{"compound": "bare Mo(110)", "system": "C atom (bonded to 3 H and C) of intact adsorbed BuPO3H2, coverage 0.65 per nm²", "method": "r2SCAN ΔSCF on r2SCAN+rVV10 geometries", "remark": "not checked against measurements", "core-level C 1s binding-energy shift (relative to C bonded to 3 H and C in gaseous BuPO3H2, after adding the adsorbate-free surface's work function) [eV]": -1.26, "initial-state part of the C 1s shift (relative to C bonded to 3 H and C in gaseous BuPO3H2, after adding the adsorbate-free surface's work function) [eV]": 0.75, "final-state (screening) part of the C 1s shift (relative to C bonded to 3 H and C in gaseous BuPO3H2, after adding the adsorbate-free surface's work function) [eV]": -2.01}
{"compound": "(101) face of alpha-cristobalite SiO2 carrying 4.9 hydroxyls per square nanometre as single silanols", "system": "C atom (in C6H19HfN4; bonded to 3 H and N; one of 2 alike) of the adsorbed product of the step O-Hf(NEtMe)3* + N2H4 → O-Hf(NEtMe)2(NHNH2)* + HNEtMe (earlier: Hf(NEtMe)4 binds at O-H and loses NEtMe as HNEtMe), adsorbate coverage of 0.61 per nm²", "method": "PBEsol ΔSCF on r2SCAN+rVV10 geometries", "remark": "not checked against measurements; the product may have lower forms", "C 1s CLS referenced to C bonded to 3 H and N in free Hf(NMeEt)4, average of 4 like atoms [eV]": 0.09}
{"compound": "Ru(0001)-p(2×2)-O (θ = 1/4, hcp sites)", "system": "C atom (in C2H5; bonded to 2 H and C, and to 2 Ru of the surface) of reacted ZnEt2 (split into C2H5Zn (on Ru) and C2H5 (on Ru)), adsorbate coverage of 0.57 per nm²", "method": "RPBE ΔSCF on r2SCAN+rVV10 geometries", "remark": "not checked against measurements; other products may be lower", "core-level C 1s binding-energy shift (relative to C bonded to 2 H, C and Zn in gaseous ZnEt2, after adding the adsorbate-free surface's work function) [eV]": -0.58}
{"compound": "hydroxylated (0001) surface of α-Al2O3 with a bridging OH density of 15.3 nm⁻²", "system": "C atom (in a molecule with no bond to the surface; bonded to 2 H, N and C; one of 4 alike) of intact adsorbed SiH2(NEt2)2, adsorbate coverage of 0.73 per nm²", "method": "HSE06 ΔSCF on r2SCAN+rVV10 geometries", "remark": "not checked against measurements", "C 1s BE shift vs. the C bonded to C, N and 2 H in bis(diethylamino)silane vapour [eV]": -1.08}
{"compound": "a-HfO2 functionalized with OH at 6.7 groups/nm²", "system": "C atom (bonded to 2 F, and to O and Hf of the surface) of intact adsorbed CF2, adsorbate coverage of 0.84 per nm²", "method": "PBEsol ΔSCF on r2SCAN+rVV10 geometries", "remark": "not checked against measurements; one small patch, and a learned potential made the glass; partly dissociated, with a bond stretched by over 18%; at best metastable, as a reacted form is lower; a bond of the surface opens", "C 1s core-level shift with respect to C bound to 2 F atoms in gaseous CF2 [eV]": -5.17}
{"compound": "β-Si3N4(0001) with 6.0 NH2 and 6.0 NH per nm²", "system": "C atom (in C4H12N2Si; bonded to 2 H and N) of the adsorbed product of the step N-SiH(NMe2)2* + H → N-SiH(NMe2)(NMeCH2)* + H2 (earlier: SiH(NMe2)3 binds at N-H and loses NMe2 as HNMe2), coverage 0.67 per nm²", "method": "r2SCAN ΔSCF on r2SCAN+rVV10 geometries", "remark": "not checked against measurements; the product may have lower forms; less sure, as electrons probably drifted into a level that the hole pulls down; about the mean of a spin-split line", "C 1s binding energy shift with respect to C bound to 3 H and one N in gaseous tris(dimethylamino)silane [eV]": -2.35, "final-state contribution to the C 1s core-level shift vs. C bonded to 3 H and N in gas-phase SiH(NMe2)3 [eV]": -1.53}
{"compound": "adsorbate-free Si(100) with buckled Si-Si dimers in a p(2×2) arrangement", "system": "C atom (in C9H17HfN2; bonded to H, 2 C and Hf; one of 5 alike) of the adsorbed product of the step HfCp(NMe2)3 → Hf(C5H5)(NMe2)2* + NMe2*, adsorbate coverage of 0.85 per nm²", "method": "HSE06 ΔSCF on r2SCAN+rVV10 geometries", "remark": "not checked against measurements; the product may have lower forms", "shift in carbon 1s binding energy from that of carbon bonded to H, 2 C and Hf in gaseous cyclopentadienyltris(dimethylamido)hafnium [eV]": 0.19}
{"compound": "hydroxylated monoclinic ZrO2(-111) surface (4.5 bridging OH/nm²)", "system": "C atom (bonded to 3 H and C; one of 4 alike) of intact adsorbed Hf(NEtMe)4, adsorbate coverage of 0.75 per nm²", "method": "PBEsol ΔSCF on r2SCAN+rVV10 geometries", "remark": "not checked against measurements; at best metastable, as a reacted form is lower; a bond of the surface opens", "BE(C 1s) − BE(C 1s of C bonded to 3 H and one C in Hf(NEtMe)4 gas) [eV]": -0.69}